Q: What does r2SCAN give for Al2Cu2TeSe3 [C2] (remark: signs depend on the cell's orientation)?
A: The frequency-doubling coefficient d22 is -7.81 pm/V, the frequency-doubling coefficient d23 is -7.80 pm/V, the frequency-doubling coefficient d14 is -7.40 pm/V and the frequency-doubling coefficient d16 is -0.59 pm/V.